First-principles data

| formula | space group | functional | remark | E_mix (ref. Ni2CuTe6 and Ni2CuS6, both C2/m) [meV per atom] |
|---|---|---|---|---|
| Ni2CuTe2S4 | Cm | rVV10 | doubtful: the cell and its end members may not have kept one structure | 31.68 |
| CuNi2S5Te | Cm | MACE-MPA-0 (machine-learned potential) | doubtful: it includes the strain energy of another functional's geometry | 48.45 |